formula & symmetry & theory & density of states within about 0.2 eV of the Fermi level [states/eV per atom] & spin polarisation near the Fermi level [%] & shear modulus (Hill average) [GPa] & Young's modulus (Hill average) [GPa] & elastic constant C11 [GPa] & elastic constant C12 [GPa] \\
\hline
LiSr$_{2}$RuO$_{6}$ & #87 & DFT-r2SCAN & 0.370 & 93.96 & 38.25 & 101.8 & 179.8 & 48.56 \\